Calculated properties

According to r²SCAN, Ca$_{3}$Ge$_{2}$Si$_{2}$ [Immm, No. 71] has an average partial charge on calcium by Bader partitioning of 1.34 e, an average partial charge on germanium by Bader partitioning of -1.27 e and an average partial charge on silicon by Bader partitioning of -0.74 e.
According to r2SCAN+rVV10, Sr$_{2}$CaSe$_{3}$ [Immm, No. 71] has an average partial charge on strontium by Bader partitioning of 1.50 e, an average partial charge on calcium by Bader partitioning of 1.52 e and an average partial charge on selenium by Bader partitioning of -1.50 e.
According to r²SCAN, MgHfNiCu [F-43m, No. 216] has an average partial charge on magnesium by Bader partitioning of 1.57 e, an average partial charge on hafnium by Bader partitioning of 1.38 e, an average partial charge on nickel by Bader partitioning of -1.60 e and an average partial charge on copper by Bader partitioning of -1.35 e.
At the r²SCAN level, Nb$_{6}$MnGa [Pm-3, No. 200] shows an average partial charge on niobium by Bader partitioning of 0.26 e, an average partial charge on manganese by Bader partitioning of -0.58 e and an average partial charge on gallium by Bader partitioning of -0.98 e.
At the r²SCAN level, A15 Zr3Sn [Pm-3n] shows an average partial charge on zirconium by Bader partitioning of 0.57 e and an average partial charge on tin by Bader partitioning of -1.71 e.
At the r²SCAN level, lisiguangite (BiCuPtS$_{3}$) shows an average partial charge on bismuth by Bader partitioning of 1.24 e, an average partial charge on copper by Bader partitioning of 0.55 e, an average partial charge on platinum by Bader partitioning of 0.15 e and an average partial charge on sulfur by Bader partitioning of -0.65 e.
At the r2SCAN+rVV10 level, RbKAgCl$_{3}$ [P2$_{1}$/m, No. 11] shows an average partial charge on rubidium by Bader partitioning of 0.86 e, an average partial charge on potassium by Bader partitioning of 0.84 e, an average partial charge on silver by Bader partitioning of 0.51 e and an average partial charge on chlorine by Bader partitioning of -0.74 e.
At the r2SCAN+rVV10 level, CaYAuTe3 [C2/m] shows an average partial charge on calcium by Bader partitioning of 1.48 e, an average partial charge on yttrium by Bader partitioning of 1.85 e, an average partial charge on gold by Bader partitioning of -0.42 e and an average partial charge on tellurium by Bader partitioning of -0.97 e.
According to r²SCAN, ZrNiIrAl [F-43m, No. 216] has an average partial charge on zirconium by Bader partitioning of 1.67 e, an average partial charge on nickel by Bader partitioning of -0.62 e, an average partial charge on iridium by Bader partitioning of -2.75 e and an average partial charge on aluminum by Bader partitioning of 1.69 e.
At the r2SCAN+U level, Li8Ti4O11 [P1] shows an average partial charge on lithium by Bader partitioning of 0.90 e, an average partial charge on titanium by Bader partitioning of 2.08 e and an average partial charge on oxygen by Bader partitioning of -1.41 e.
At the r2SCAN+rVV10 level, LiReO$_{2}$F$_{4}$ [P-42$_{1}$m, No. 113] shows an average partial charge on lithium by Bader partitioning of 0.93 e, an average partial charge on rhenium by Bader partitioning of 3.22 e, an average partial charge on oxygen by Bader partitioning of -0.69 e and an average partial charge on fluorine by Bader partitioning of -0.69 e.
At the r2SCAN+rVV10 level, K$_{2}$LaPuS$_{4}$ [P2/m, No. 10] shows an average partial charge on potassium by Bader partitioning of 0.81 e, an average partial charge on lanthanum by Bader partitioning of 1.91 e, an average partial charge on plutonium by Bader partitioning of 1.84 e and an average partial charge on sulfur by Bader partitioning of -1.34 e.
At the r2SCAN+rVV10 level, Ce$_{4}$As$_{3}$ [I-43d, No. 220] shows an average partial charge on cerium by Bader partitioning of 1.31 e and an average partial charge on arsenic by Bader partitioning of -1.75 e.
At the r2SCAN+rVV10 level, Bi$_{5}$O$_{7}$I [C2/m, No. 12] shows an average partial charge on bismuth by Bader partitioning of 1.87 e, an average partial charge on oxygen by Bader partitioning of -1.24 e and an average partial charge on iodine by Bader partitioning of -0.68 e.
At the r²SCAN level, Sc$_{3}$Zr$_{3}$In$_{2}$ [Pmmm, No. 47] shows an average partial charge on scandium by Bader partitioning of 1.13 e, an average partial charge on zirconium by Bader partitioning of 0.11 e and an average partial charge on indium by Bader partitioning of -1.87 e.
According to r²SCAN, ScNiCuSn [F-43m, No. 216] has an average partial charge on scandium by Bader partitioning of 1.49 e, an average partial charge on nickel by Bader partitioning of -0.77 e, an average partial charge on copper by Bader partitioning of -0.45 e and an average partial charge on tin by Bader partitioning of -0.26 e.
At the r²SCAN level, LaY3Cu2 [P4/mmm] shows an average partial charge on lanthanum by Bader partitioning of -0.23 e, an average partial charge on yttrium by Bader partitioning of 1.23 e and an average partial charge on copper by Bader partitioning of -1.73 e.
According to r2SCAN+rVV10, BaLaAuTe$_{2}$Se [Cmcm, No. 63] has an average partial charge on barium by Bader partitioning of 1.43 e, an average partial charge on lanthanum by Bader partitioning of 1.76 e, an average partial charge on gold by Bader partitioning of -0.33 e, an average partial charge on tellurium by Bader partitioning of -0.94 e and an average partial charge on selenium by Bader partitioning of -0.97 e.
According to r2SCAN+rVV10, C$_{8}$H$_{16}$N$_{4}$O$_{2}$ [P2$_{1}$/c, No. 14] has an average partial charge on carbon by Bader partitioning of 0.50 e, an average partial charge on hydrogen by Bader partitioning of 0.08 e, an average partial charge on oxygen by Bader partitioning of -1.12 e and an average partial charge on nitrogen by Bader partitioning of -0.74 e.
At the r2SCAN+rVV10 level, MnVSe$_{4}$ [C2/m, No. 12] shows an average partial charge on manganese by Bader partitioning of 1.12 e, an average partial charge on vanadium by Bader partitioning of 1.41 e and an average partial charge on selenium by Bader partitioning of -0.63 e.
According to r2SCAN+rVV10, Na$_{3}$DyI$_{6}$ [C2, No. 5] has an average partial charge on sodium by Bader partitioning of 0.86 e, an average partial charge on dysprosium by Bader partitioning of 1.92 e and an average partial charge on iodine by Bader partitioning of -0.75 e.
At the r²SCAN level, ordered Ba$_{0.5}$Sr$_{0.5}$O [R-3m, No. 166] shows an average partial charge on barium by Bader partitioning of 1.46 e, an average partial charge on strontium by Bader partitioning of 1.55 e and an average partial charge on oxygen by Bader partitioning of -1.50 e.
According to r²SCAN, TiVFe [Cmcm, No. 63] has an average partial charge on titanium by Bader partitioning of 1.03 e, an average partial charge on vanadium by Bader partitioning of 0.13 e and an average partial charge on iron by Bader partitioning of -1.16 e.
According to r²SCAN, RbNaZn$_{3}$O$_{4}$ [Cm, No. 8] has an average partial charge on rubidium by Bader partitioning of 0.82 e, an average partial charge on sodium by Bader partitioning of 0.85 e, an average partial charge on zinc by Bader partitioning of 1.23 e and an average partial charge on oxygen by Bader partitioning of -1.34 e.
At the r²SCAN level, δ-aluminum oxyhydroxide [Pmn2$_{1}$, No. 31] shows an average partial charge on aluminum by Bader partitioning of 2.59 e, an average partial charge on oxygen by Bader partitioning of -1.61 e and an average partial charge on hydrogen by Bader partitioning of 0.63 e.
At the r2SCAN+rVV10 level, lithium indium telluride [Pna2$_{1}$, No. 33] shows an average partial charge on lithium by Bader partitioning of 0.87 e, an average partial charge on indium by Bader partitioning of 0.86 e and an average partial charge on tellurium by Bader partitioning of -0.87 e.
According to r2SCAN+rVV10, Pr$_{2}$Co$_{2}$I [P6$_{3}$/mmc, No. 194] has an average partial charge on praseodymium by Bader partitioning of 1.37 e, an average partial charge on cobalt by Bader partitioning of -0.95 e and an average partial charge on iodine by Bader partitioning of -0.84 e.
At the r²SCAN level, SrZrSi$_{2}$O$_{7}$ [P2$_{1}$/c, No. 14] shows an average partial charge on strontium by Bader partitioning of 1.69 e, an average partial charge on zirconium by Bader partitioning of 2.77 e, an average partial charge on silicon by Bader partitioning of 3.32 e and an average partial charge on oxygen by Bader partitioning of -1.59 e.
According to r²SCAN, AgPt2Se4 [P2/m] has an average partial charge on silver by Bader partitioning of 0.33 e, an average partial charge on platinum by Bader partitioning of 0.16 e and an average partial charge on selenium by Bader partitioning of -0.16 e.
According to r2SCAN+U, Li$_{4}$BaCu$_{3}$F$_{12}$ [Im-3, No. 204] has an average partial charge on lithium by Bader partitioning of 0.92 e, an average partial charge on barium by Bader partitioning of 1.71 e, an average partial charge on copper by Bader partitioning of 1.41 e and an average partial charge on fluorine by Bader partitioning of -0.80 e.
At the r²SCAN level, Zr$_{8}$C$_{3}$N$_{4}$ [C2/m, No. 12] shows an average partial charge on zirconium by Bader partitioning of 1.79 e, an average partial charge on carbon by Bader partitioning of -2.19 e and an average partial charge on nitrogen by Bader partitioning of -1.94 e.
At the r2SCAN+rVV10 level, K$_{3}$AcSc$_{2}$Te$_{6}$ [C2/m, No. 12] shows an average partial charge on potassium by Bader partitioning of 0.79 e, an average partial charge on scandium by Bader partitioning of 1.73 e, an average partial charge on actinium by Bader partitioning of 1.90 e and an average partial charge on tellurium by Bader partitioning of -1.29 e.